H-passivated Si(111) slab, one H per top Si atom, with 5.2 HF per square nanometre adsorbed on it, removal of one surface atom as SiF2(g), 1.15 nm² cell by HSE06//r²SCAN+rVV10 (remark: not checked against measurements; a rebuilt layer, which a real surface needn't reach; an upper bound) → energy of removal at the most favourable site found, using surface ligands where any are needed 1.14 eV
Mo(110), with half a layer of O in threefold hollows (2×1), after adsorbing 21.5 F per nm², removal of one surface atom as MoO2F2(g), 1.12 nm² cell by rev-vdW-DF2//r²SCAN+rVV10 (remark: not checked against measurements; a rebuilt layer, which a real surface needn't reach; an upper bound) → energy of removal at the most favourable site found, using surface ligands where any are needed 4.70 eV
rearranged form of amorphous SiO2 with F, after replacing 4.1 O per nm² by 2 F each, removal of one surface atom as SiF4(g), 1.45 nm² cell by rev-vdW-DF2//r²SCAN+rVV10 (remark: not checked against measurements; a rebuilt layer, which a real surface needn't reach; an upper bound; one patch of a glass that a learned potential made) → energy of removal at the most favourable site found, using surface ligands where any are needed 0.72 eV
iridium (111) surface, bare before adsorption, with 7.9 × 10¹⁴ H atoms/cm² adsorbed, removal of one surface atom as IrH(g), 0.76 nm² cell by rev-vdW-DF2//r²SCAN+rVV10 (remark: not checked against measurements; an upper bound) → energy of removal at the most favourable site found, using surface ligands where any are needed 8.03 eV
Si0.5Ge0.5(100)-(2×1) with one H per dimer atom, removal of one surface atom as SiH(g), 1.23 nm² cell by RPBE//r²SCAN+rVV10 (remark: not checked against measurements; an upper bound; one random arrangement of the alloy) → energy of removal at the most favourable site found, using surface ligands where any are needed 5.23 eV
AlN(10-10), with one F on each top Al and one H on each top N, after replacing 3.2 N per nm² by 3 F each, removal of one surface atom as AlF3(g), 0.93 nm² cell by HSE06//r²SCAN+rVV10 (remark: not checked against measurements; a rebuilt layer, which a real surface needn't reach; an upper bound) → energy of removal at the most favourable site found, using surface ligands where any are needed 1.60 eV
rearranged, fluorinated (110) surface of rutile TiO2 with terminal and bridging fluorine, after adsorbing 3.5 molecules of HF per square nanometer, removal of one surface atom as H2O(g), 1.15 nm² cell by rev-vdW-DF2//r²SCAN+rVV10 (remark: not checked against measurements; a rebuilt layer, which a real surface needn't reach; an upper bound; sensitive to the slab's thickness) → energy of removal at the most favourable site found, using surface ligands where any are needed 1.15 eV
rearranged, otherwise clean β-Ga2O3(010) slab with HF adsorbed at an areal density of 10.2 nm⁻², removal of one surface atom as GaF3(g), 1.37 nm² cell by rev-vdW-DF2//r²SCAN+rVV10 (remark: not checked against measurements; a rebuilt layer, which a real surface needn't reach; an upper bound) → energy of removal at the most favourable site found, using surface ligands where any are needed 4.26 eV
diamond(100)(2×1) + 19.8 F/nm², adsorbed on the bare symmetric-dimer surface, removal of one surface atom as CF4(g), 1.01 nm² cell by rev-vdW-DF2//r²SCAN+rVV10 (remark: not checked against measurements; a rebuilt layer, which a real surface needn't reach; an upper bound; its electronic state is in doubt; r2SCAN+rVV10's magnetism here may be an artefact; this coverage is unstable against its neighbours, or a lower structure was missed) → energy of removal at the most favourable site found, using surface ligands where any are needed -0.82 eV
initially clean amorphous HfO2 after adsorption of 5.0 HCl/nm², removal of one surface atom as H2O(g), 1.20 nm² cell by rev-vdW-DF2//r²SCAN+rVV10 (remark: not checked against measurements; a rebuilt layer, which a real surface needn't reach; an upper bound; one patch of a glass that a learned potential made) → energy of removal at the most favourable site found, using surface ligands where any are needed 1.51 eV
initially bare Al(111), after adsorbing 3.6 S per nm², removal of one surface atom as Al(g), 0.83 nm² cell by rev-vdW-DF2//r²SCAN+rVV10 (remark: not checked against measurements; an upper bound) → energy of removal at the most favourable site found, using surface ligands where any are needed 3.98 eV
initially clean (010) facet of α-phase MoO3 with HF adsorbed to a surface density of 1.5 × 10¹⁴ molecules/cm², removal of one surface atom as H2O(g), 1.29 nm² cell by rev-vdW-DF2//r²SCAN+rVV10 (remark: not checked against measurements; an upper bound; the slab may be too thin) → energy of removal at the most favourable site found, using surface ligands where any are needed 1.47 eV
O/NiAl(110) with 1.1 O atoms nm⁻² adsorbed on the originally clean surface, removal of one surface atom as NiO(g), 0.92 nm² cell by RPBE//r²SCAN+rVV10 (remark: not checked against measurements; an upper bound) → energy of removal at the most favourable site found, using surface ligands where any are needed 6.17 eV
hydroxylated α-Al2O3(0001) with 15.3 × 10¹⁴ bridging OH cm⁻² and 0.7 × 10¹⁴ adsorbed HCl cm⁻², removal of one surface atom as H2O(g), 1.37 nm² cell by HSE06//r²SCAN+rVV10 (remark: not checked against measurements; an upper bound) → energy of removal at the most favourable site found, using surface ligands where any are needed 1.13 eV
initially bare amorphous InGaZnO4 surface after substitution of 2 Cl for each of 6.0 O atoms per nm², removal of one surface atom as ZnCl2(g), 1.16 nm² cell by RPBE//r²SCAN+rVV10 (remark: not checked against measurements; a rebuilt layer, which a real surface needn't reach; an upper bound; one patch of a glass that a learned potential made) → energy of removal at the most favourable site found, using surface ligands where any are needed 0.41 eV
rearranged form of bare C54-TiSi2(001), after adsorbing 7.7 Cl per nm², removal of one surface atom as TiCl4(g), 1.57 nm² cell by rev-vdW-DF2//r²SCAN+rVV10 (remark: not checked against measurements; a rebuilt layer, which a real surface needn't reach; an upper bound) → energy of removal at the most favourable site found, using surface ligands where any are needed 1.02 eV
originally adsorbate-free Ge(100) with buckled dimer rows in p(2×2) order, with 9.4 F nm⁻² added by adsorption, removal of one surface atom as GeF(g), 1.28 nm² cell by HSE06//r²SCAN+rVV10 (remark: not checked against measurements; a rebuilt layer, which a real surface needn't reach; an upper bound) → energy of removal at the most favourable site found, using surface ligands where any are needed 4.22 eV
platinum (111) surface, bare before adsorption, with 7.5 × 10¹⁴ O atoms/cm² adsorbed, removal of one surface atom as Pt(g), 0.80 nm² cell by r²SCAN+rVV10 (remark: not checked against measurements; a rebuilt layer, which a real surface needn't reach; an upper bound; r2SCAN+rVV10's magnetism here may be an artefact) → energy of removal at the most favourable site found, using surface ligands where any are needed 6.65 eV
initially bare CoSi2(111), ending in a Si-Co-Si trilayer, after adsorbing 16.4 H per nm², removal of one surface atom as CoH(g), 1.10 nm² cell by r²SCAN+rVV10 (remark: not checked against measurements; an upper bound) → energy of removal at the most favourable site found, using surface ligands where any are needed 5.41 eV
copper (111) surface, bare before adsorption, with 6.1 × 10¹⁴ Cl atoms/cm² adsorbed, removal of one surface atom as CuCl2(g), 0.66 nm² cell by r²SCAN+rVV10 (remark: not checked against measurements; an upper bound) → energy of removal at the most favourable site found, using surface ligands where any are needed 5.18 eV
HF/fluorinated In2O3(111) (bixbyite, 2.3 HF per nm² adsorbed on a surface with 3.4 bridging F per nm²), removal of one surface atom as InF3(g), 1.78 nm² cell by rev-vdW-DF2//r²SCAN+rVV10 (remark: not checked against measurements; a rebuilt layer, which a real surface needn't reach; an upper bound) → energy of removal at the most favourable site found, using surface ligands where any are needed 4.00 eV
(2×2)-O/Ru(0001) (1/4 ML O, hcp) with an additional 23.8 F nm⁻² adsorbed, removal of one surface atom as RuO2F2(g), 1.01 nm² cell by r²SCAN+rVV10 (remark: not checked against measurements; a rebuilt layer, which a real surface needn't reach; an upper bound) → energy of removal at the most favourable site found, using surface ligands where any are needed 3.83 eV